Calculated properties

According to r²SCAN, SrCo7O9 in P4/mmm has a calculated gap between filled and empty bands at the mesh's k-points, which can be wider than the band gap (0 if under 0.1 eV) of 0.00 eV. At the r²SCAN level, TlGeVO5 in C2/c shows a calculated gap between filled and empty bands at the mesh's k-points, which can be wider than the band gap (0 if under 0.1 eV) of 0.00 eV. According to PBE+U, Ba2CrSn2O8 in P4bm has a calculated gap between filled and empty bands at the mesh's k-points, which can be wider than the band gap (0 if under 0.1 eV) of 0.11 eV. At the GGA-PBE level, TmCo3As3 in Pnma (remark: 4f levels left out) shows a calculated gap between filled and empty bands at the mesh's k-points, which can be wider than the band gap (0 if under 0.1 eV) of 0.00 eV. According to GGA-PBE, Mo6Fe11B5 in C2/m has a calculated gap between filled and empty bands at the mesh's k-points, which can be wider than the band gap (0 if under 0.1 eV) of 0.00 eV. At the r²SCAN level, SrBi2Fe2O7 in R32 shows a calculated gap between filled and empty bands at the mesh's k-points, which can be wider than the band gap (0 if under 0.1 eV) of 2.71 eV. At the GGA-PBE level, V5Pd9P7 in Amm2 shows a calculated gap between filled and empty bands at the mesh's k-points, which can be wider than the band gap (0 if under 0.1 eV) of 0.00 eV. According to GGA-PBE, FePt6C3 in Cm has a calculated gap between filled and empty bands at the mesh's k-points, which can be wider than the band gap (0 if under 0.1 eV) of 0.00 eV. At the GGA-PBE level, Tm6Ni13Cu4 in Im-3m (remark: 4f levels left out) shows a calculated gap between filled and empty bands at the mesh's k-points, which can be wider than the band gap (0 if under 0.1 eV) of 0.00 eV. At the r²SCAN level, Cr8AgO13 in R-3 shows a calculated gap between filled and empty bands at the mesh's k-points, which can be wider than the band gap (0 if under 0.1 eV) of 0.00 eV. At the r²SCAN level, Rb2Mn3PdO6 in R3m shows a calculated gap between filled and empty bands at the mesh's k-points, which can be wider than the band gap (0 if under 0.1 eV) of 0.00 eV. According to PBE+U, MgGd3AlS7 in P6_3 has a calculated gap between filled and empty bands at the mesh's k-points, which can be wider than the band gap (0 if under 0.1 eV) of 2.40 eV. According to GGA-PBE, BaSr2VAs3 in Cmce has a calculated gap between filled and empty bands at the mesh's k-points, which can be wider than the band gap (0 if under 0.1 eV) of 0.00 eV. At the PBE+U level, CsNiGeO4 in P6_3 shows a calculated gap between filled and empty bands at the mesh's k-points, which can be wider than the band gap (0 if under 0.1 eV) of 1.83 eV. According to PBE+U, Na4PdCrO5 in Cmcm has a calculated gap between filled and empty bands at the mesh's k-points, which can be wider than the band gap (0 if under 0.1 eV) of 0.91 eV. At the PBE+U level, La2CoNiO6 in R-3 shows a calculated gap between filled and empty bands at the mesh's k-points, which can be wider than the band gap (0 if under 0.1 eV) of 0.94 eV. According to GGA-PBE, TiTa2Pd5Ni4 in I4/mmm has a calculated gap between filled and empty bands at the mesh's k-points, which can be wider than the band gap (0 if under 0.1 eV) of 0.00 eV. At the GGA-PBE level, La6Mn23C in Fm-3m shows a calculated gap between filled and empty bands at the mesh's k-points, which can be wider than the band gap (0 if under 0.1 eV) of 0.00 eV. At the r²SCAN level, Zn2Co3NiO8 in R-3m shows a calculated gap between filled and empty bands at the mesh's k-points, which can be wider than the band gap (0 if under 0.1 eV) of 0.00 eV. At the PBE+U level, Gd2RuAg3 in P6_3/mmc shows a calculated gap between filled and empty bands at the mesh's k-points, which can be wider than the band gap (0 if under 0.1 eV) of 0.00 eV. At the r²SCAN level, Mg2Cr3CoO8 in C2/m shows a calculated gap between filled and empty bands at the mesh's k-points, which can be wider than the band gap (0 if under 0.1 eV) of 1.44 eV. According to GGA-PBE, Ta2NbCo3Ge3 in Ima2 has a calculated gap between filled and empty bands at the mesh's k-points, which can be wider than the band gap (0 if under 0.1 eV) of 0.00 eV. According to r²SCAN, LiMnF5 in C2/c has a calculated gap between filled and empty bands at the mesh's k-points, which can be wider than the band gap (0 if under 0.1 eV) of 1.42 eV. At the PBE+U level, TlNiPO4 in C2/c shows a calculated gap between filled and empty bands at the mesh's k-points, which can be wider than the band gap (0 if under 0.1 eV) of 3.70 eV.